| formula | case | functional | remark | result |
|---|---|---|---|---|
| CH3CH2I* → C2H5* + I* on Ir(111) | - | r²SCAN+rVV10//rev-vdW-DF2 | the same calculation in rev-vdW-DF2 missed its lab check; further bonds break past the saddle | activation barrier relative to the adsorbed reactant 0.22 eV; saddle-point energy with respect to the gaseous reactant -1.19 eV |
| the reaction SiHCH3* → SiCH3* + H* on Si-terminated CoSi2(111) | - | r²SCAN+rVV10//rev-vdW-DF2 | the same calculation in rev-vdW-DF2 missed its lab check; the barrier may be too low, as DFT didn't follow the whole path | activation barrier relative to the adsorbed reactant 0.82 eV |
| PH3* → PH2* + H* on Al/Co-terminated CoAl(110) | - | r²SCAN+rVV10//rev-vdW-DF2 | the same calculation in rev-vdW-DF2 missed its lab check; the saddle is mainly another motion than the bond's breaking; the slab's lower magnetic state isn't used | activation barrier relative to the adsorbed reactant 0.05 eV; saddle-point energy with respect to the gaseous reactant -1.88 eV |
| reaction cyclo[C(CH2CH3)CH2CH2CHCH]* → EtCpH* + H* on Ni/Si-terminated NiSi(111) | EtCpH: 1-ethylcyclopentadiene | rev-vdW-DF2 | this method missed its lab check | activation barrier relative to the adsorbed reactant 1.26 eV |
| SiCl3CH3_ad → SiCl2CH3_ad + Cl_ad on δ-Ni2Si (100) (Ni-terminated, axes b < a < c) | - | RPBE//rev-vdW-DF2 | - | activation barrier relative to the adsorbed reactant 0.66 eV; saddle-point energy with respect to the gaseous reactant 0.62 eV |
| cyclo[CH(SiI3)CHCHCHCH]* → Cp(ads) + SiI3* on the Co/Si-terminated (100) surface of CoSi | - | rev-vdW-DF2 | this method missed its lab check | activation barrier relative to the adsorbed reactant 0.62 eV; saddle-point energy with respect to the gaseous reactant -1.71 eV |
| reaction Cu(acac)2* → Cu(CH3C(O)CHC(CH2)O)(acac)* + H* on Al-terminated θ-CuAl2(001) precovered with 5.5 C2H5 per nm² | 1.83 nm² cell, acac: acetylacetonate | RPBE//rev-vdW-DF2 | the surface itself rearranges; it may split as it lands; the layer rearranges into a higher form than its reference, and a lower one may exist; the reactant is unbound in this method, so this means little | activation barrier relative to the adsorbed reactant 4.50 eV |
| the reaction MoO2(NH)Br* → MoO2Br* + NH* on Mo/N-terminated β-Mo2N(001) | - | rev-vdW-DF2 | this method missed its lab check; the program warned about an electronic state | activation barrier relative to the adsorbed reactant 1.14 eV |
| H2* dissociation to 2 H* on the Ru(10-15) surface covered with 2.4 EtCp per nm² | simulation cell of 1.69 nm² in the surface plane | RPBE//rev-vdW-DF2 | it may split as it lands | activation barrier relative to the adsorbed reactant 0.26 eV |
| HCHO* → HCO* + H* on Mo(111) | - | optB88-vdW//rev-vdW-DF2 | the same calculation in rev-vdW-DF2 missed its lab check | activation barrier relative to the adsorbed reactant 0.61 eV; saddle-point energy with respect to the gaseous reactant -1.59 eV |
| reaction Mo(N(CH3)2)4* → Mo(N(CH3)2)3* + N(CH3)2* on Si-terminated tetragonal MoSi2(112) precovered with 6.1 Cl per nm² | simulation cell of 1.65 nm² in the surface plane | rev-vdW-DF2 | this method missed its lab check on clean surfaces' barriers; the surface itself rearranges; includes a transfer of charge that depends on the cell, and is probably overstated; the layer rearranges into a higher form than its reference, and a lower one may exist; the search may have missed a lower arrangement of the layer; may include a further rebuilding of the surface | activation barrier relative to the adsorbed reactant 1.87 eV |
| reaction Al(CH3CH(CH2)CH3)2(CH2CHCH2)* → Al(CH3CH(CH2)CH3)(CH2CHCH2)* + CH3CH(CH2)CH3* on Al/Ni-terminated NiAl(110) | - | optB88-vdW//rev-vdW-DF2 | the same calculation in rev-vdW-DF2 missed its lab check; the barrier may be far too high, as the path may not begin at the reactant's lowest pose | activation barrier relative to the adsorbed reactant 0.40 eV; saddle-point energy with respect to the gaseous reactant -1.15 eV |
| AlCl2* → AlCl* + Cl* on Rh(111) | - | r²SCAN+rVV10//rev-vdW-DF2 | the same calculation in rev-vdW-DF2 missed its lab check; the slab's lower magnetic state isn't used | activation barrier relative to the adsorbed reactant 0.17 eV |
| the reaction cyclo[CH2CHCHCHCHCH]* → CH2CHCHCHCHCH* on Cu(111) | - | r²SCAN+rVV10//rev-vdW-DF2 | the same calculation in rev-vdW-DF2 missed its lab check | activation barrier relative to the adsorbed reactant 1.68 eV |
| reaction Al(N(CH3)2)(Me-amd)* → Al(N(CH3)2)* + Me-amd* on Al-terminated RuAl(100) | Me-amd: N,N'-dimethylacetamidinate | r²SCAN+rVV10//rev-vdW-DF2 | the same calculation in rev-vdW-DF2 missed its lab check | activation barrier relative to the adsorbed reactant 0.64 eV |
| reaction Ta(CH3NCH2)(N(CH3)2)4* → Ta(N(CH3)2)4* + CH3NCH2* on Si-terminated TaSi2(10-12) | - | optB88-vdW//rev-vdW-DF2 | the same calculation in rev-vdW-DF2 missed its lab check; an earlier saddle may be higher | activation barrier relative to the adsorbed reactant 1.06 eV |